Simulation summary

Compound, Space group, Case, Theory, Remark, Result
"Si0.5Ge0.5(100) with OH on the Si atom and H on the Ge atom of every dimer, alternating sides along the row", -, "band of the antisymmetric C-H stretch of CH3 bonded to Si (6 modes per cell) at the reacting site after the step O-H* + SiMe3(NMe2) → O-SiMe3* + HNMe2, 1.2 nm² cell", rev-vdW-DF2, one random arrangement of the alloy; the product may have lower forms, mean length of the bonds involved in the stretch 1.103 angstrom
fluorine ingress at the stepped (321) face of molybdenum, -, "the most weakly bound atom of an adsorbed layer of 10.8 F atoms/nm² (6 per cell), with the others left on the surface, from its most stable site on the surface to that up to 2.15 Å deep", RPBE + harmonic transition-state theory on rescaled rev-vdW-DF2 geometries and vibrations, not checked against measurements; a lower route may have been missed, common logarithm of the first-order rate constant (s⁻¹) at 200 °C -41.6; common logarithm of the first-order rate constant (s⁻¹) at 300 °C -32.2; common logarithm of the first-order rate constant (s⁻¹) at 400 °C -25.5
Rh, "Fm-3m, No. 225", "cleavage along a (111) plane doped with Sn at Rh sites, 4.0 Sn per nm² or 1 per 4 primitive cells of the plane, neutral cell, cut between atomic planes 2.19 Å apart", DFT (r2SCAN), not checked against measurements, relaxed W_sep (total for the two surfaces) 3.74 J m-2
amorphous In-Ga-Zn oxide (In:Ga:Zn = 5:1:6), -, "O atom (bonded to 2 In and 2 Zn; 2.90 Å from the defect) at interstitial H (charge +1; as a hydroxyl; nearest metals Zn at 2.2 Å, In at 2.5 Å, Zn at 2.5 Å, In at 2.5 Å and In at 2.6 Å)", DFT (r2SCAN), such values missed their lab check; a learned potential made the glass, ¹⁷O C_Q 2.13 MHz; asymmetry parameter η of the electric field gradient tensor 0.78
clean Al(111) single-crystal surface, -, "ordered monolayer of the phosphonic acid C6H7O3P (R-PO(OH)2 → RPO3H* + ½ H2, R = phenyl), 4.84 molecules per nm², 2 per cell", BEEF-vdW on rev-vdW-DF2 geometries, not checked against measurements; a thicker slab binds a little more weakly, reaction energy per molecule relative to the uncoated surface and gas-phase molecules (negative = favorable) -2.26 eV
ordered Mg0.125Zn0.875Se, "F-43m, No. 216", "Re substituting for Zn, an ordered alloy, on the 4b site with 4 Se neighbours at a mean 2.47 Å", r²SCAN with HSE06 band edges, "spin-orbit coupling matters here, and is left out; less sure for a partly filled d or f shell; a charge may not be stable; an unsure finite-size correction; the host's gap may be too narrow", ε(3+/2+) − Ev 0.22 eV; Ec − ε(3+/2+) 2.28 eV
CH3CH2CH2CH3 adsorbed on η2-CuAl(001) terminated by Al and Cu (axes b < c < a), -, -, optB88-vdW//rev-vdW-DF2, the same calculation in rev-vdW-DF2 missed its lab check, Ead (negative = bound) -0.48 eV; formation energy ΔEf with respect to gaseous CH4 and H2 1.48 eV
dissociation of Co(CO)3(NO)* into Co(CO)2(NO)* and CO* on the Si-terminated CoSi2(111) slab precovered by CH3 at 5.4 per nm², -, 1.12 nm² cell, optB88-vdW//rev-vdW-DF2, the same calculation in rev-vdW-DF2 missed its lab check on clean surfaces' barriers; the surface itself rearranges; any barrier to entering the layer is left out, ETS − E(gas-phase reactant) -0.52 eV
wurtzite GaN, P63mc, "Ca on Ga's site next to S on N's site, net spin 1 μB at charge +1 and 0 μB at charge 0", HSE06 + one-dimensional multiphonon theory, "the carrier changes its orbital on the way; from an extrapolated curve; such values missed their lab check badly, and real capture can be far faster", σp(T = 300 K) for direct multiphonon capture of a hole at a defect of charge 0 1.2e-14 cm²; σp(T = 150 K) for direct multiphonon capture of a hole at a defect of charge 0 1.7e-14 cm²; σp(T = 450 K) for direct multiphonon capture of a hole at a defect of charge 0 9.5e-15 cm²; direct multiphonon hole capture coefficient at 300 K for the defect in charge state 0 1.2e-07 cm³/s; activation energy of the hole capture cross section near 300 K for charge state 0 -0.01 eV
a single Y adatom on Ru(10-10), -, -, transition-state theory on RPBE with PBEsol's prefactor, "the same calculation in r2SCAN+rVV10 missed its lab check on barriers; the program warned about an electronic state; the slab's magnetism may be an artefact; only a scale, as the barrier is under 3 kT", single-path hopping rate in the most favorable direction at 250 °C 9.5e+10 s⁻¹; single-path hopping rate in the most favorable direction at 400 °C 1.6e+11 s⁻¹
a 3-atom Ti cluster on bare AlN(10-10), -, "lowest form found, unreacted with the surface", DFT (PBEsol), the same calculation in r2SCAN+rVV10 missed its lab check; the intact adatom is only metastable; its magnetic state differs between methods; the flat form isn't level, energy gain per atom on clustering of isolated adatoms (positive if clustering is favourable) 0.48 eV
monoclinic HfO2, P21/c, "P on O's site, threefold O site, charge -1, P relaxed off the site, no free-carrier scattering, averaged over directions", PBEsol (partly with r²SCAN force constants) + T-matrix and Boltzmann transport, the same calculation in r2SCAN missed its lab check on dopants that give free carriers; the defect's scattering is probably a little low; the host's anharmonic force constants fit less well than usual, "κL at 300 K with 1 × 10¹⁷ defects/cm³ 13.1 W/m·K; phonon thermal conductivity at 300 K and a defect density of 1 × 10¹⁸ cm⁻³ 13.1 W/m·K; lattice heat conductivity for 1 × 10¹⁹ defects per cubic centimeter at 300 K 12.7 W/m·K; lattice thermal conductivity κL (300 K, 1e20 defects/cm³) 10.1 W/m·K; κ_lat(300 K) at a defect concentration of 1×10²¹ cm⁻³ 5.15 W/m·K"
the reaction HBr* → Br* + H* on Si-terminated tetragonal MoSi2(112) precovered with 6.5 Br per nm², -, 1.24 nm² cell, harmonic transition-state theory on r²SCAN+rVV10//rev-vdW-DF2, the same calculation in rev-vdW-DF2 missed its lab check on clean surfaces' barriers; the surface itself rearranges; the layer has a lower arrangement that the search missed, base-10 logarithm of the forward reaction rate constant in s⁻¹ at 200 °C 9.7; base-10 logarithm of the forward reaction rate constant in s⁻¹ at 300 °C 10.1; base-10 logarithm of the forward reaction rate constant in s⁻¹ at 400 °C 10.3
hydroxylated α-Al2O3 (0001) with a bridging OH density of 15.3 nm⁻², -, "reaction O-ZrCl3* + H2O → O-ZrCl2(OH)* + HCl (co-reactant's ligand exchange; following O-H* + ZrCl4 → O-ZrCl3* + HCl; the grafted Zr is bonded to one O and two OH of the surface), 1.37 nm² cell", RPBE//r²SCAN+rVV10, not checked against measurements, "adsorption energy prior to reaction (negative values indicate binding) -0.33 eV; energy of the separated products relative to the separated reactants 0.31 eV; ΔE (separated reactants → adsorbed products, before desorption) 0.14 eV; energy cost of releasing the product molecule from the surface into the gas phase 0.17 eV"
decomposition of adsorbed C6H6 to an adsorbed CCHCHCHCHCH ring and an adsorbed hydrogen atom on Ir(100), -, -, harmonic transition-state theory on rev-vdW-DF2, this method missed its lab check on barriers, base-10 logarithm of the forward reaction rate constant in s⁻¹ at 200 °C -0.1; base-10 logarithm of the forward reaction rate constant in s⁻¹ at 300 °C 2.1; base-10 logarithm of the forward reaction rate constant in s⁻¹ at 400 °C 3.7; base-10 logarithm of the per-site reverse rate constant in s⁻¹ at 300 °C and unit coverages 6.8; reactive sticking coefficient at 300 °C (log10) 0.0
Co, "Fm-3m, No. 225", "free-standing [100] nanowire (d = 1 nm), 26 atoms per repeat", DFT (PBEsol), -, "broken-bond fraction of the ideal bulk-truncated structure (bulk bonds ≤ 2.94 Å) 24 %; undercoordinated atom fraction (as cut, before relaxation) 69 %"
interstitial O in amorphous In-Ga-O with an In/Ga atomic ratio of 1/1, -, mean over sites, HISS, a learned potential made the glass; not checked against measurements; it may sooner change its charge at most sites; a lower hop is often missed, "lowest single-hop barrier (charge 0, the O-O bond passes to another pair of O) 1.52 eV"
anatase TiO2 with 1 Lu for Ti and 1 F for O in 16 formula units, -, "lowest arrangement found, stress-free, space group Pm", r²SCAN+rVV10, not checked against measurements; 4f levels left out, oxygen character of the valence-band-edge states 0.96; Ti contribution to the conduction band minimum 0.97
Cu6Sn5, "C2/c, No. 15", "η′-phase structure, axes b < c < a, β = 98°, in shear on (100) along [010], other stresses relaxed", RPBE, -, true shear stress at a shear strain of 19.2% 4.48 GPa; true shear stress at a shear strain of 21% 4.44 GPa; true shear stress at a shear strain of 24.5% 3.46 GPa
"hydroxylated wurtzite ZnO(10-10) with 3.0 on-top OH, 3.0 μ-OH and 3.0 H2O per square nanometre", -, "C atom (in C4H12NSi; bonded to 3 H and C; one of 2 alike) of the adsorbed product of the step O-H* + SiH2(NEt2)2 → O-SiH2(NEt2)* + HNEt2, coverage 0.75 per nm²", r²SCAN on r²SCAN+rVV10 geometries, the product may have lower forms, ground-state partial charge on C from Bader analysis -0.07 e; atoms-in-molecules (AIM) charge on C with the core vacancy present and its charge counted -1.08 e; core-hole-induced increase in the adsorbate's Bader electron count (overestimates CT) 0.08; CLS_max − CLS_min for C 1s over like atoms (initial state) 0.14 eV
InGaAs2, -, "recoiling As atom, CuAu-ordered zinc blende structure, bonded to 2 Ga and 2 In, 144-atom cell at 0 K, kicked along [-1 0.89 0.53], 12° from pointing at a bonded neighbour, on a line that passes 0.5 Å from the Ga atom 2.4 Å ahead, one trajectory after a recoil of 10.9 eV", r²SCAN molecular dynamics, -, displacement of the primary knock-on atom from its lattice site at 679.79 fs 0.25 angstrom
"Sc- and V-codoped o-HfO2 (Pca2₁), Sc at 9.38% and V at 9.38% of the cation sublattice", -, "stress-free, one quasi-random Hf26Sc3V3O64 cell", r²SCAN+rVV10, -, mass density ρ 9.375 g/cm^3; effective polar phonon frequency 266 cm⁻¹
the gas-phase reaction AlMeCl2(NH2Me) → AlMeCl2 + MeNH2, -, -, a collision-limit estimate on CCSD(T)//PBE0-D3(BJ), not checked against measurements, common logarithm of an upper bound on the high-pressure-limit rate constant in s⁻¹ at 200 °C 2.2; common logarithm of an upper bound on the high-pressure-limit rate constant in s⁻¹ at 300 °C 5.0; common logarithm of an upper bound on the high-pressure-limit rate constant in s⁻¹ at 400 °C 7.0
"Ge-substituted AlP (F-43m, 3.12% Ge occupancy on the P site, 7.6×10²⁰ cm⁻³)", -, "periodic array of neutral dopants, at the undoped r2SCAN lattice, site symmetry -43m, no spin-orbit coupling", HSE06 on r²SCAN geometries, "not checked against measurements; another form is close in energy, and other methods may prefer it; its carriers are neither clearly free nor bound; the valence band edge is ill-defined", "computed mean in-gap impurity-band position ⟨EIB⟩ − E_VBM (majority spin) 0.13 eV; computed onset of the in-gap majority-spin impurity band (VBM set to zero) -0.07 eV; computed top of the majority-spin in-gap impurity band relative to the VBM 0.23 eV; filling fraction of the dopant-induced majority-spin band in the gap 100 %; in-gap IB weight on Ge (majority spin, ↑) 23 %; percentage of the dopant-induced majority-spin band in the gap residing on the atoms next to germanium 12 %"
"near-interface V_N, Si3N4 on the polar faces of GaN", -, "3.7 Å into the amorphous Si3N4 from interface 2, the N face, (000-1), of GaN against Si3N4, at a site bonded to 3 Si", hybrid DFT (HSE06), one site in one model; includes a wider rearrangement of the stack; not converged with the cell's size; this method missed its lab check; includes rebonding, configuration-coordinate difference ΔQ between the +3 and +2 charge states 5.9 amu^½ Å
alpha-quartz SiO2, "P3221, No. 154", "Ga substituting for Si complexed with As substituting for Si, charge +1, spin 1/2, about C1 symmetry, nucleus: O with 2 Si at 1.59 to 1.63 Å, 2.55 Å from the atom with the most spin", hybrid DFT (HSE06), "HSE06, which gave the structure, may spread the hole too far", principal component of A(¹⁷O) with the smallest absolute value 0.41 MHz; intermediate-magnitude principal value of the ¹⁷O hyperfine tensor 0.70 MHz; ¹⁷O HFC principal value Aii (greatest in magnitude) -31.8 MHz; core correction A1c to the ¹⁷O Fermi-contact hyperfine coupling 8.68 MHz
"substrate-free Hf0.5Zr0.5O2 film 6 cation layers thick, cut parallel to the (001) plane of the monoclinic P21/c crystal", -, "Hf and Zr in alternate planes, 2×1 cell, bare, doped with 2 Sc for Hf and 1 O vacancy per 53 Å² cell, dopants in the outermost cation layer at the face with the lower vacuum level before doping", r²SCAN+rVV10, not checked against measurements; the k-mesh can miss a band edge, "ionisation energy at the face with the higher vacuum level before doping 8.11 eV; surface ionization energy, face with the lower undoped-film vacuum level 7.40 eV; electron affinity on the side that had the higher vacuum level in the undoped film 3.75 eV; EA of the face with the lower vacuum level before doping 3.04 eV; computed VBM–CBM gap (counting any surface states) 4.36 eV"
a bilayer of H-WSeTe (Te-W-Se from the bottom) on H-WSeTe (Se-W-Te from the bottom) in AbA BcB stacking, -, "sites lettered from the bottom, anions in capitals", rev-vdW-DF2 with spin-orbit coupling, not checked against measurements, "valence-band splitting Δv(K) between the two highest bands 59 meV; interlayer electrostatic potential difference (top minus bottom, averaged over each layer's atoms) -28.6 mV"
Ta2C, "P-3m1, No. 164", Sn substituting for C, DFT (r2SCAN), not checked against measurements, "heat of solution of tin (references: bulk Sn, diamond-phase carbon) 9.60 eV"
"t-Hf0.5Zr0.5O2 (001) slab in vacuum (P42/nmc, 6 cation layers)", -, "indexed on a 3.6 × 3.6 × 5.2 Å cell, Hf and Zr in alternate planes, with 2 H2O taken up on each face per 26 Å² cell", r²SCAN on r²SCAN+rVV10 geometries, the same calculation in r2SCAN+rVV10 missed its lab check; the bare film is only metastable; it may have no barrier to the lower form; only metastable, reaction energy per H2O taken up by the bare film (negative if exothermic) -1.286 eV
amorphous InGaO_x (In/Ga = 2/1), -, "In atom (bonded to 7 O at 2.06 to 2.52 Å), defect-free, quenched sample 7", r²SCAN with semicore states, "such values missed their lab check, which had only other elements; a learned potential made the glass", indium-115 quadrupolar coupling C_Q -164 MHz
amorphous 3:1:1 indium-gallium-zinc oxide, -, "12 O atoms (those within 4 Å of the defect) at interstitial H (charge -1; as H on metal; nearest metals Zn at 1.6 Å, Ga at 1.8 Å, In at 3.1 Å, In at 3.3 Å and In at 3.3 Å)", DFT (r2SCAN), "not checked against measurements; a learned potential made the glass; usually not the lowest form at this charge; without the cell's charged background, about 0.2 eV higher per unit of positive charge", "mean O 1s binding energy shift in the initial-state approximation, relative to the same atoms without the defect -0.05 eV"